Computed values

V3Ge in P4/mmm
functional: DFT-r2SCAN
ρλ figure of merit for basal-plane transport: 9.498 10⁻¹⁶ Ω m²
(ρλ)_c: 8.060 10⁻¹⁶ Ω m²

BaZn in P4/mmm, fixed BaMg cell
functional: DFT-PBEsol
ρλ figure of merit for basal-plane transport: 16.31 10⁻¹⁶ Ω m²
(ρλ)_c: 16.54 10⁻¹⁶ Ω m²

RuGa2 in P4/mmm
functional: DFT-r2SCAN
ρλ figure of merit for basal-plane transport: 9.706 10⁻¹⁶ Ω m²
(ρλ)_c: 11.45 10⁻¹⁶ Ω m²

Y2PdAg in P4/mmm
functional: BEEF-vdW
ρλ figure of merit for basal-plane transport: 9.512 10⁻¹⁶ Ω m²
(ρλ)_c: 10.07 10⁻¹⁶ Ω m²

TaSi2C3 in I-4m2
functional: DFT-PBEsol
ρλ figure of merit for basal-plane transport: 13.14 10⁻¹⁶ Ω m²
(ρλ)_c: 32.26 10⁻¹⁶ Ω m²
Hill-averaged Poisson ratio: 0.330
polycrystalline longitudinal sound velocity: 6.994 km s⁻¹
polycrystalline transverse sound velocity: 3.521 km s⁻¹
Debye temperature (elastic): 519.7 K

HfAgCu in I4mm
functional: DFT-r2SCAN
ρλ figure of merit for basal-plane transport: 15.49 10⁻¹⁶ Ω m²
(ρλ)_c: 44.70 10⁻¹⁶ Ω m²

RhIn2 in P4/mmm
functional: DFT-r2SCAN
ρλ figure of merit for basal-plane transport: 9.181 10⁻¹⁶ Ω m²
(ρλ)_c: 20.67 10⁻¹⁶ Ω m²

Cu3Sn in I4/mmm
functional: DFT-r2SCAN
ρλ figure of merit for basal-plane transport: 9.280 10⁻¹⁶ Ω m²

LaZnGa2 in R-3m
functional: DFT-r2SCAN
ρλ figure of merit for basal-plane transport: 19.72 10⁻¹⁶ Ω m²
(ρλ)_c: 19.84 10⁻¹⁶ Ω m²

TaRh2Ru in P4/mmm
functional: DFT-r2SCAN
ρλ figure of merit for basal-plane transport: 8.006 10⁻¹⁶ Ω m²
(ρλ)_c: 6.651 10⁻¹⁶ Ω m²

titanium nitride (TiN), +0.5% (001) biaxial strain
functional: DFT-PBEsol
ρλ figure of merit for basal-plane transport: 6.023 10⁻¹⁶ Ω m²
(ρλ)_c: 5.936 10⁻¹⁶ Ω m²
strain energy: 1.068 meV per atom
mean in-plane stress σ_∥ (positive = tensile): 3.575 GPa

Pt2Al in I4/mmm
functional: DFT-r2SCAN
ρλ figure of merit for basal-plane transport: 9.091 10⁻¹⁶ Ω m²
(ρλ)_c: 8.460 10⁻¹⁶ Ω m²